First-principles data

Crystal; Symmetry; Case; Theory; WF [eV]
ThGeSe(001) surface; I4/mmm; terminated by Se over Th; r²SCAN; 4.43
Y-Ir compound Y5Ir3; P4/ncc; (001)-oriented surface, terminated by Ir over 2 Y, 4 Y and 4 Ir; r²SCAN; 2.95
Ni-Zn-Al compound Ni5Zn2Al; I4/mmm; (114)-oriented surface, terminated by Ni5Zn2Al over Ni5Zn2Al; r²SCAN; 4.86
Cu-Ag compound Cu7Ag; Cmmm; (110)-oriented surface, terminated by Ag over Cu; r²SCAN; 4.04
ordered Fe3Sn0.5Si0.5(101) surface; P4/mmm; terminated by half a layer of Fe over Fe and SnSi; r²SCAN; 4.11
lanthanum platinum borocarbide (LaPt2B2C); I4/mmm; (101)-oriented surface, terminated by half a layer of La over Pt; r²SCAN; 2.50
perovskite CrTlO3(010) surface; -; terminated by O over Cr; r2SCAN+U; 5.56
SrLaO4(100) surface; Cm; terminated by O over Sr; r²SCAN; 3.55
barium palladium silicide BaPdSi3; I4mm; (101)-oriented surface, terminated by Si over Pd; r²SCAN; 4.87
copper magnesium oxide CuMg3O4; Pm-3m; (110)-oriented surface, terminated by CuMgO2 over Mg2O2; r²SCAN; 5.11
Nb-Bi compound Nb5Bi; Cmmm; (010)-oriented surface, terminated by Nb over Nb and Nb; r²SCAN; 4.44
manganese ruthenium arsenide MnRuAs; P-62m; (0001)-oriented surface, terminated by Ru3As2 over Mn3As; r²SCAN; 4.70
barium copper germanide BaCu9Ge4; I4/mcm; (110)-oriented surface, terminated by Ba over CuGe; r²SCAN; 2.02
Pd5As; C2/m; (001) surface, ending in half a plane of Pd over Pd; r²SCAN; 4.41
La-Pd-Au compound La4PdAu3; Pmm2; (011)-oriented surface, terminated by La over La and Pd; r²SCAN; 2.74
cubic Laves phase Ir2Sc(111) surface; -; terminated by 3 Ir over Sc; r²SCAN; 5.46